DFT results

Formula & System & Method & Remark & Log10 of the equilibrium fractional coverage by the intact molecule, ignoring reactions (250 °C) \\
\hline
amorphous SiO2 with 4.1 OH per nm² & HfCl4 adsorbed on a full inhibitor layer of CF3COOH (bound by CF3COOH + OH* → C2O2F3* + H2O; 3.4 per nm²), 1.45 nm² cell, gas at 10 Pa & transition-state theory on rev-vdW-DF2//r²SCAN+rVV10 & not checked against measurements; one patch of a glass that a learned potential made; the slab has a lower form; with estimated vibrations & -9.0 \\
TiN(111) fully covered by NH groups sitting where the next N atoms would be & Mo(CO)6 adsorbed, A = 0.93 nm², P = 10 Pa & transition-state theory on r²SCAN+rVV10 & not checked against measurements & -8.7 \\